Simulation summary

When Li2PdPtH6 [R-3] is calculated with r²SCAN, the electronic density of states N(EF) with SO coupling is 0.11 per eV per atom.
When Ba2Rh4InSn [P-3m1] is calculated with r²SCAN, the electronic density of states N(EF) with SO coupling is 0.42 per eV per atom.
When Ca4AlSn3 [I4/mcm] is calculated with r²SCAN, the electronic density of states N(EF) with SO coupling is 0.12 per eV per atom.
When Cs2TlCu2Cl6 [C2/m] is calculated with r2SCAN+rVV10, the electronic density of states N(EF) with SO coupling is 0.60 per eV per atom.
When HfBeB [P-6m2] is calculated with r²SCAN, the electronic density of states N(EF) with SO coupling is 0.31 per eV per atom and the SOC-corrected cohesive energy is 5.99 eV/atom.
When YOsRhSi2 [I-4m2] is calculated with r²SCAN, the electronic density of states N(EF) with SO coupling is 0.31 per eV per atom and the SOC-corrected cohesive energy is 6.29 eV/atom.
When Cu2CrTe4 [I-42m] is calculated with r2SCAN+rVV10, the electronic density of states N(EF) with SO coupling is 0.40 per eV per atom.
We ran r²SCAN on MgHfZrIn [P4/nmm] and found that its electronic density of states N(EF) with SO coupling is 0.67 per eV per atom.
We ran r2SCAN+U+rVV10 on Li4MnI6F [F-43m] and found that its electronic density of states N(EF) with SO coupling is 0.31 per eV per atom.
We ran r2SCAN+rVV10 on Tl2PaSn2S6 [C2/m] and found that its electronic density of states N(EF) with SO coupling is 0.46 per eV per atom.
We ran r²SCAN on Sr2IrPtAl4 [Amm2] and found that its electronic density of states N(EF) with SO coupling is 0.45 per eV per atom.
When MgAu4Zn2 [I4/mmm] is calculated with r²SCAN, the electronic density of states N(EF) with SO coupling is 0.27 per eV per atom.
We ran r2SCAN+rVV10 on LaNiBi2 [P4/nmm] and found that its electronic density of states N(EF) with SO coupling is 0.72 per eV per atom.
We ran r²SCAN on Pd2Au3In2 [C2/m] and found that its electronic density of states N(EF) with SO coupling is 0.29 per eV per atom.
We ran r²SCAN on TlBa2Ca3Cu4O11 [Pmm2] and found that its electronic density of states N(EF) with SO coupling is 0.15 per eV per atom.
We ran r²SCAN on Au2RhIn [P4/mmm] and found that its electronic density of states N(EF) with SO coupling is 0.22 per eV per atom.